Q: What does r2SCAN+rVV10 give for Ba3CuGe5 (P-62m)?
A: The formation energy from the elements is -0.6 eV per atom.

Task: estimate the DFT-PBE result for Ba2CaBr6 (Fm-3m).
Answer: formation energy from the elements -2.0 eV per atom

Q: What does DFT-r2SCAN give for rhombohedral SrTiF6 (strontium hexafluorotitanate) (R-3m)?
A: The formation energy from the elements is -3.9 eV per atom.

Q: What does DFT-r2SCAN give for orthorhombic CsCuZn2Se3 (P2221)?
A: The formation energy from the elements is -0.8 eV per atom.

Experimentally, Ba2SiO4 (orthorhombic, Pnma) has a formation enthalpy of -2272.3 kJ/mol (298 K).
Task: estimate the DFT-PBE result for trigonal Ba2SiO4 (barium orthosilicate) (P-3m1).
Answer: formation energy from the elements -2.9 eV per atom

Task: estimate the DFT-r2SCAN result for trigonal Li4Ru5Ge3 (P3m1).
Answer: formation energy from the elements -0.2 eV per atom

Q: What does DFT-r2SCAN give for ZrTi2N (Imma)?
A: The formation energy from the elements is -1.1 eV per atom.

Q: What does r2SCAN+U+rVV10 give for orthorhombic BaCo2O3 (Cmc21)?
A: The formation energy from the elements is -1.8 eV per atom.